First-principles data

With r²SCAN, we obtain for Al1 B1 Mn1 in Cmcm, No. 63 an E_f of -0.30 eV atom⁻¹. Calculations on B14 Si3 Ta11 Ti1 W1 in Pmmn, No. 59 with GGA-PBEsol yield an E_f of -0.81 eV atom⁻¹. With r²SCAN, we obtain for In3O4 in Fd-3m an E_f of -1.65 eV atom⁻¹. With GGA-PBEsol, we obtain for Ga2 Ir1 La6 in P-62m, No. 189 an E_f of -0.45 eV atom⁻¹. With GGA-PBEsol, we obtain for Al6 Cu34 Ga11 in R3m, No. 160 an E_f of -0.15 eV atom⁻¹. Calculations on Ga1 Ni1 Y2 in Amm2, No. 38 with GGA-PBEsol yield an E_f of -0.51 eV atom⁻¹. With r²SCAN, we obtain for Ag1 Cs1 K1 O4 P1 in Pnma, No. 62 an E_f of -2.00 eV atom⁻¹. Calculations on Al1 B1 Cu2 Te4 in I-4, No. 82 with HSE yield an E_f of -0.22 eV atom⁻¹. Calculations on Sc4AsTe4 in I4/m with r²SCAN yield an E_f of -1.38 eV atom⁻¹. Calculations on Al4 As4 Pt1 Zn1 in I-4, No. 82 with r²SCAN yield an E_f of -0.45 eV atom⁻¹. Calculations on CaCuP in P63/mmc with r2SCANh yield an E_f of -1.02 eV atom⁻¹. Calculations on B4 Er1 Ho1 Os2 in P2_1/m, No. 11 with r2SCAN+rVV10 yield an E_f of -0.69 eV atom⁻¹. With r2SCAN+rVV10, we obtain for Ga1 K3 Sb2 in Ibam, No. 72 an E_f of -0.53 eV atom⁻¹. With r²SCAN, we obtain for Ba1 C4 Ge1 Sc4 Zr2 in P2_1/m, No. 11 an E_f of -0.73 eV atom⁻¹. Calculations on As4 Cs1 Pd6 Rh4 Zn4 in P4/mmm, No. 123 with r2SCAN+rVV10 yield an E_f of -0.56 eV atom⁻¹. With r2SCAN+U, we obtain for Mg3 Mo7 O24 in P-1, No. 2 an E_f of -2.08 eV atom⁻¹. With r²SCAN, we obtain for O4 Rh1 Ta1 in I4_1md, No. 109 an E_f of -2.19 eV atom⁻¹. Calculations on VRh4Cu3 in C2/m with r²SCAN yield an E_f of -0.14 eV atom⁻¹. Calculations on As4 Ge1 Sn1 Zn2 in I-4, No. 82 with r²SCAN yield an E_f of -0.24 eV atom⁻¹. Calculations on B4 C1 K1 N3 in P-6m2, No. 187 with r²SCAN yield an E_f of -1.00 eV atom⁻¹. Calculations on Al1 Au1 Fe8 in Pmma, No. 51 with r²SCAN yield an E_f of -0.07 eV atom⁻¹. With r2SCAN+rVV10, we obtain for CH4 in I-42m, No. 121 an E_f of -0.26 eV atom⁻¹. With r²SCAN, we obtain for ZrSiSe in I4/mmm an E_f of -1.11 eV atom⁻¹. Calculations on Ca8 Cs3 Ni8 P16 Ru16 Si8 in Immm, No. 71 with r²SCAN yield an E_f of -0.81 eV atom⁻¹. With r²SCAN, we obtain for Be2BPN4 in Pc an E_f of -1.18 eV atom⁻¹. Calculations on Zn3(BO3)2 in Pnnm with HSE yield an E_f of -1.95 eV atom⁻¹. With r2SCAN+rVV10, we obtain for F3 Ir1 N3 in P2_12_12_1, No. 19 an E_f of -0.92 eV atom⁻¹. Calculations on Cd2 Cs2 O3 in C2/m, No. 12 with r2SCANh yield an E_f of -1.23 eV atom⁻¹. With HSE06+D3, we obtain for Bi2 S1 Se2 in Pnma, No. 62 an E_f of -0.42 eV atom⁻¹. Calculations on Ba2 Bi1 Cu1 O18 Sr3 Ti5 in P3, No. 143 with r²SCAN yield an E_f of -2.99 eV atom⁻¹. Calculations on Al1 Hg2 K1 O4 in P2/c, No. 13 with r²SCAN yield an E_f of -1.53 eV atom⁻¹. With HSE, we obtain for Ba1 Hf3 O24 Ti1 V7 in P1, No. 1 an E_f of -2.89 eV atom⁻¹.